Task: estimate the DFT-PBEsol result for a sheet of ZnSn5O6 (remark: doubtful).
Answer: ionization energy 5.2 eV

Task: estimate the DFT-PBE result for a free-standing 2D crystal of Bi2Sb2Se3Te3 (remark: doubtful).
Answer: ionization energy 5.7 eV

Q: What does HSE06@PBE give for a free-standing 2D crystal of GaTe (uniaxial strain εyy = +3%, y in-plane and ⊥ shortest lattice vector)?
A: The ionization energy is 5.6 eV.

Q: What does optB88-vdW give for a sheet of HfNI (+1% biaxial strain in its plane)?
A: The ionization energy is 5.4 eV.

Q: What does DFT-r2SCAN give for a sheet of GeSSe (+1.2% uniaxial strain in its plane, at right angles to a shortest lattice vector) (remark: doubtful)?
A: The ionization energy is 6.0 eV.

Q: What does DFT (LDA) give for a sheet of AlNbAs2Br2 (+0.8% biaxial strain in its plane) (remark: doubtful)?
A: The ionization energy is 5.7 eV.

Q: What does rev-vdW-DF2 give for a free-standing 2D crystal of GeS4Sb2 (in-plane strain: -1%, biaxial) (remark: doubtful)?
A: The ionization energy is 6.1 eV.

Task: estimate the DFT-PBEsol result for a free-standing 2D crystal of In2SSe (in-plane strain: +1.2%, biaxial) (remark: doubtful).
Answer: ionization energy 6.2 eV

Task: estimate the DFT-PBE result for a free-standing 2D crystal of CdO4Zn3 (remark: doubtful).
Answer: ionization energy 5.3 eV

Task: estimate the DFT-r2SCAN result for a sheet of GeSe (+0.75% uniaxial strain along a shortest lattice vector).
Answer: ionization energy 4.4 eV

Task: estimate the DFT (LDA) result for a free-standing 2D crystal of S2W (in-plane strain: -1.5%, biaxial).
Answer: ionization energy 5.9 eV

Q: What does DFT-HSE06 give for a free-standing 2D crystal of Ga2SSe (remark: doubtful)?
A: The ionization energy is 6.7 eV.

Q: What does DFT-PBE give for a free-standing 2D crystal of Bi2GeSTe3 (remark: doubtful)?
A: The ionization energy is 5.2 eV.

Task: estimate the HSE03 result for a sheet of Hf3ZrSe8 (+1.5% uniaxial strain along a shortest lattice vector).
Answer: ionization energy 6.0 eV

Q: What does DFT-PBE give for a free-standing 2D crystal of Pt2SSe3 (in-plane strain: +2%, biaxial) (remark: doubtful)?
A: The ionization energy is 5.6 eV.

Task: estimate the DFT (LDA) result for a free-standing 2D crystal of SSeZr (remark: doubtful).
Answer: ionization energy 5.9 eV

Task: estimate the DFT-PBE result for a free-standing 2D crystal of GeS4Sn (uniaxial strain εyy = +2%, y in-plane and ⊥ shortest lattice vector).
Answer: ionization energy 6.5 eV

Task: estimate the DFT-PBEsol result for a free-standing 2D crystal of S2Sb2Se.
Answer: ionization energy 5.5 eV

Task: estimate the DFT-PBE result for a free-standing 2D crystal of AsScSe2Te (remark: doubtful).
Answer: ionization energy 6.2 eV

Q: What does r2SCAN+rVV10 give for a free-standing 2D crystal of Cl4HgNi?
A: The ionization energy is 7.5 eV.

Q: What does HSE06@PBE give for a free-standing 2D crystal of Br2Cd?
A: The ionization energy is 8.0 eV.

Q: What does HSE06@PBE give for a free-standing 2D crystal of Mo2SSe3Te4W2 (remark: doubtful)?
A: The ionization energy is 5.6 eV.

Task: estimate the DFT-r2SCAN result for a free-standing 2D crystal of MoS6TaZr (same cell size and shape as MoZrTaSe6).
Answer: ionization energy 5.9 eV

Task: estimate the DFT-r2SCAN result for a free-standing 2D crystal of GaSe.
Answer: ionization energy 6.1 eV